Computed values

Q: What does transition-state theory on r2SCAN+rVV10 give for the reaction Si-H + HF → Si-F + H2 of one molecule with one Si-H bond in hydrogenated amorphous silicon carbonitride (a-SiCN:H, 39 at.% H, Si$_{36}$N$_{22}$C$_{28}$H$_{54}$ cell) (at one 1.5 Å bond picked for a low transition state, with the attacked Si bonded to 1 H, 2 N and 1 C, and the leaving H to 1 Si) (remark: not checked against measurements; the glass is a bond-switching model; the highest of 2 saddles; no tunnelling or back reaction)?
A: The log10 of the prefactor in s⁻¹ (including the zero-point term, 25 °C) is 15.1, the log10 of the rate constant in s⁻¹ (once the molecule is beside the bond, 400 °C) is 6.7, the log10 of the rate per bond in s⁻¹ (in equilibrium with the gas at 1 bar, 400 °C) is 2.7, the log10 of the prefactor in s⁻¹ (including the zero-point term, 400 °C) is 14.4, the log10 of the rate constant in s⁻¹ (once the molecule is beside the bond, 900 °C) is 9.9 and the log10 of the rate per bond in s⁻¹ (in equilibrium with the gas at 1 bar, 900 °C) is 4.8.

Q: What does HSE06 on r2SCAN geometries give for an O atom (bonded to 1 In, 2 Ga and 1 Zn; 3.73 Å from the defect) at interstitial H (charge +1; as a hydroxyl; nearest metals Zn at 2.2 Å, Ga at 2.4 Å, Zn at 2.4 Å, In at 2.6 Å and In at 2.8 Å) in In-Ga-Zn oxide (amorphous, 2:1:1 metal atomic ratio) (remark: such values missed their lab check; a learned potential made the glass)?
A: The quadrupole coupling C_Q of ¹⁷O is 3.91 MHz.